Computed values

Compound & System & Theory & Remark & Mean length of the S-Ni bonds to the surface [Å] & Mean length of the S-Si bonds to the surface [Å] & Mean Bader charge of a molecule's largest adsorbed fragment [e] & Change in the cell's dipole moment from the uninhibited surface (positive if its positive end points outward) [e Å] \\
\hline
bare NiSi(010) slab cut from the Pnma cell with b as its shortest edge & full inhibitor layer of butanethiol (bound by BuSH → C4H9S* + H*), A = 1.13 nm², θ = 4.4 molecules nm⁻² & r2SCAN+rVV10 & the slab has a lower form & 2.27 & 2.32 & -0.44 & 1.00 \\